{"formula": "PbSn", "sg": "Pmma", "xc": "DFT (PBE)", "calculated bandgap [eV]": 0.00}
{"formula": "MgZnO2", "sg": "P3m1", "xc": "WC", "remark": "doubtful: it includes the strain energy of another functional's geometry", "energy relative to the C2/m phase [meV/atom]": 4.31}
{"formula": "AsTe", "sg": "Fm-3m", "case": "+0.8% uniaxial strain along [111]", "xc": "DFT (PBEsol)", "E_strained − E_unstrained [meV/atom]": 0.062, "σ_uniaxial (tensile > 0) [GPa]": 0.211}
{"formula": "HgGeO3", "sg": "R32", "case": "-3% biaxial strain parallel to (0001), zero out-of-plane strain", "xc": "DFT (PBEsol)", "E_strained − E_unstrained [meV/atom]": 33.59, "average in-plane stress (tensile positive) [GPa]": -16.12}